Computed values

At the r2SCAN molecular dynamics level, one impact of a neutral 30 eV Ar atom on (0001) face of graphite (incident along the normal, aimed at a point 0.1 Å from the highest C atom, on a line that passes 0.10 Å from C at the top and 1.36 Å from C at the top, slab at 0 K, depths below the host's highest atom, negative above it) (remark: one trajectory, not a mean) shows an E_kin of the slab at 67.8 fs of 12.52 eV, an E_kin of the slab at 83.1 fs of 11.98 eV, an E_kin of the slab at 95.7 fs of 10.19 eV, an E_kin of the slab at 108 fs of 6.47 eV and an E_kin of the slab at 149.4 fs of 14.03 eV.
According to r2SCAN molecular dynamics, one impact of a neutral 8 eV He atom on clean W(100) surface (incidence ⊥ surface, two top-layer W atoms 1.86 and 1.91 Å off the incident axis, slab T = 0 K, depth from the top host atom (+ below, − above)) (remark: one trajectory, not a mean) has an E_kin of the slab at 103.2 fs of 0.36 eV.
According to r2SCAN molecular dynamics, one impact of a neutral 14.3 eV Xe atom on bare Pt(111) (incident at 45° from the normal, on a line that passes 1.53 Å from Pt at the top and 1.54 Å from Pt at the top, slab at 0 K, depths below the host's highest atom, negative above it) (remark: one trajectory, not a mean) has an E_kin of the slab at 317.2 fs of 2.41 eV.
According to r2SCAN molecular dynamics, one impact of a neutral 35 eV Ar atom on pristine (1̄11) facet of m-HfO₂ (incident along the normal, aimed at a point 0.1 Å from the highest atom, which is O, on a line that passes 0.10 Å from O at the top and 1.82 Å from Hf 0.9 Å below the top, slab at 0 K, depths below the host's highest atom, negative above it) (remark: one trajectory, not a mean) has an E_kin of the slab at 289.2 fs of 12.09 eV.
According to r2SCAN molecular dynamics, one impact of a neutral 15 eV Ar atom on F-passivated 2×1 Si(100) surface with each dimer atom capped by a single F (incident along the normal, aimed at a point 0.1 Å from the highest Si atom, on a line that passes 0.59 Å from F 1.5 Å above the top and 0.10 Å from Si at the top, slab at 0 K, depths below the host's highest atom, negative above it) (remark: one trajectory, not a mean) has an E_kin of the slab at 328.4 fs of 4.27 eV.